DFT results

Si, Ir_{i}, minimum-energy configuration at every charge state by r²SCAN (remark: the spin is unsure) -> defect relaxation volume in charge state +1 at E_F = E_VBM 13.7 Å3, relaxation volume (charge state +1, electron reservoir at the CBM) 10.8 Å3, lowest (most negative or least positive) strain derivative of the formation energy among defect orientations, (001) biaxial tension, charge state +1, Fermi level at the valence band maximum -131 meV/%, largest (most positive) strain derivative of the formation energy among defect orientations, (001) biaxial tension, charge state +1, Fermi level at the valence band maximum -52 meV/%, minimum ∂E_form/∂ε over orientations, uniaxial tension along [110] with lateral relaxation, charge state +1, Fermi level at E_v -88 meV/%, maximum strain derivative of the defect formation energy over orientations, uniaxial tension along [110], charge state +1, Fermi level at the VBM 16 meV/%
CuAu-I ordered GaInAs2 (P-4m2, #115), V_{As}–H_{i} pair, atomically ordered alloy, global-minimum geometry for each charge state q by DD-r²SCAN (remark: not checked against measurements) -> defect relaxation volume in charge state +2 at E_F = E_VBM 8.1 Å3, relaxation volume (charge state +2, electron reservoir at the CBM) 40.1 Å3, linear strain dependence of the formation energy under in-plane biaxial tension on (001), defect charge +2, Fermi level pinned at the valence band edge -80 meV/%, strain coefficient of the formation energy (tension positive) for uniaxial loading along [100] of the tetragonal cell with free lateral relaxation, most negative or least positive over orientations, charge +2, Fermi level at E_V -105 meV/%, formation energy change per unit tensile strain under uniaxial stress along [100] (tetragonal axes), highest value over orientations, q = +2, E_F at the valence band maximum 26 meV/%
monoclinic HfO2 (P2_1/c, #14), Na_{i}, minimum-energy geometry along the jump path by r²SCAN (remark: a rival form or path lies close; not checked against measurements) -> defect relaxation volume in charge state +1 at E_F = E_VBM 7.8 Å3, relaxation volume (charge state +1, electron reservoir at the CBM) 8.7 Å3
AlN, B_{Al}, minimum-energy configuration at every charge state by DD-r²SCAN (remark: not checked against measurements) -> Ω_rel at q = 0 -10.0 Å3, formation energy sensitivity to equibiaxial tensile strain in the (001) plane for the defect with charge 0, ∂E_form/∂ε 213 meV/%, formation energy change per unit tensile strain under [100] uniaxial stress, defect charge 0 76 meV/%
4H-SiC, Mn_{Si}, minimum-energy configuration at every charge state by DD-r²SCAN (remark: not checked against measurements) -> Ω_rel at q = 0 3.3 Å3, formation energy sensitivity to equibiaxial tensile strain in the (001) plane for the defect with charge 0, ∂E_form/∂ε -22 meV/%, formation energy change per unit tensile strain under [100] uniaxial stress, defect charge 0 -9 meV/%
alpha-Al2O3 (R-3c, #167), N_{O}–V_{Al} pair, minimum-energy configuration at every charge state by r²SCAN (remark: not checked against measurements) -> defect relaxation volume in charge state -1 at E_F = E_VBM 3.8 Å3, relaxation volume (charge state -1, electron reservoir at the CBM) -4.2 Å3
wurtzite GaN (P63mc), vacancy of Ga next to interstitial F, in its lowest form at each charge by r²SCAN (remark: not checked against measurements) -> defect relaxation volume in charge state -2 at E_F = E_VBM 7.9 Å3, relaxation volume (charge state -2, electron reservoir at the CBM) -3.5 Å3, linear strain dependence of the formation energy under in-plane biaxial tension on (001), defect charge -2, Fermi level pinned at the valence band edge -122 meV/%, minimum ∂E_form/∂ε over orientations, uniaxial tension along [100] with lateral relaxation, charge state -2, Fermi level at E_v -53 meV/%, maximum strain derivative of the defect formation energy over orientations, uniaxial tension along [100], charge state -2, Fermi level at the VBM -18 meV/%
monoclinic ZrO2 (P2_1/c, #14), V_{O}–V_{O} pair, minimum-energy configuration at every charge state by r²SCAN (remark: not checked against measurements) -> Ω_rel at q = 0 -1.7 Å3, formation energy sensitivity to equibiaxial tensile strain in the (001) plane for the defect with charge 0, ∂E_form/∂ε -37 meV/%, formation energy change per unit tensile strain under [100] uniaxial stress, defect charge 0 -1 meV/%
zinc-blende SiGe (F-43m), interstitial H, an ordered alloy, in its lowest form at each charge by HSE06 (remark: not checked against measurements) -> defect relaxation volume in charge state -1 at E_F = E_VBM 1.4 Å3, relaxation volume (charge state -1, electron reservoir at the CBM) 4.2 Å3, linear strain dependence of the formation energy under in-plane biaxial tension on (001), defect charge -1, Fermi level pinned at the valence band edge -10 meV/%, minimum ∂E_form/∂ε over orientations, uniaxial tension along [110] with lateral relaxation, charge state -1, Fermi level at E_v -11 meV/%, maximum strain derivative of the defect formation energy over orientations, uniaxial tension along [110], charge state -1, Fermi level at the VBM 1 meV/%
diamond (C), Fe_{i}, minimum-energy geometry along the jump path by r²SCAN (remark: this method missed its lab check) -> defect relaxation volume in charge state +1 at E_F = E_VBM 15.3 Å3, relaxation volume (charge state +1, electron reservoir at the CBM) 16.1 Å3